Compound, Symmetry, Theory, Static εr, experimental value
LaN₂O₄SrTaZr, "Pc, No. 7", HSE06, 62, -
C₂LiN₄Sc, "C2/m, No. 12", HSE06, 14, -
Er₃Al₅O₁₂ garnet, -, PBE0, 11, -
GeLu₂O₅, "Pnnm, No. 58", r2SCANh, 8, -
germanium disulphide, "P4₂/nmc, No. 137", r2SCAN+rVV10, 7, -
N₆NdPrW₂, "Pc, No. 7", r2SCANh, 57, -
Cu₂Te₄TiZn, "I4̄2m, No. 121", HSE06+D3, 13, -
germanium(IV) oxide, "C2/c, No. 15", B3LYP, 7, "GeO2 (phase not stated): static permittivity = 7.44 (in the basal plane, 298 K, infrared)"
Zr3TaO3NS4, P21, r²SCAN, 18, -
Ge2Si, P43212, r2SCANh, 20, -
NbO₅V, "Cc, No. 9", r2SCAN+U, 24, -
alpha-bismuth iron oxide, -, "r2SCAN+U, with HSE06's ε∞", 42, "static permittivity = 40 (300 K, at 9.4 GHz)"
orthorhombic tungstia, "Pbcn, No. 60", r2SCAN+U, 82, WO3 (P21/c): static permittivity = 300
O₆V₂W, "P4₂/mnm, No. 136", "r2SCAN+U, with HSE06's ε∞", 200, -
caesium aluminate, "P2/m, No. 10", r2SCAN0, 9, -
CrO₆Sr₂V, "Fm3̄m, No. 225", "r2SCAN+U, with HSE06's ε∞", 38, -
TiGeWO6, Cc, r2SCANh, 42, -
BiF₇Ti, "P2₁, No. 4", r²SCAN, 19, -
BaMn₄O₁₂Sr₃, "R3̄m, No. 166", "r2SCAN, with HSE06's ε∞", 314, -
LiCl, P63mc, r²SCAN, 4, LiCl (Fm-3m): static permittivity = 12 (table mostly at 300 K)
InGeSiAs, Pmn21, r2SCAN+rVV10, 15, -
ordered Sr₀.₇₅Ca₀.₂₅O, "Pm3̄m, No. 221", r²SCAN, 39, -
InSb2S4Cl, C2/m, r2SCAN+rVV10, 40, -
Sr4BeAl7O3(BO3)8F, R3, r²SCAN, 5, -
iron orthovanadate, "P1̄, No. 2", "r2SCAN+U, with HSE06's ε∞", 33, -
KSrIrWO6, F-43m, r2SCAN+U, 20, -
BeF₄LiNa, "I4̄, No. 82", r²SCAN, 6, -
AlLa₂O₆Sc, "P2₁/c, No. 14", r²SCAN, 28, -
K-beta-alumina (Al₁₁KO₁₇), -, r²SCAN, 8, -
ordered Hf₀.₈₇₅Ti₀.₁₂₅O₂, "F4̄3m, No. 216", PBEsol, 35, -
Ba2HgMoO6, I4/m, r2SCANh, 49, -
aluminum(III) oxide, "C2/m, No. 12", r²SCAN, 8, "Al2O3 (corundum, R-3c): static permittivity = 9.8 (substrate ceramic)"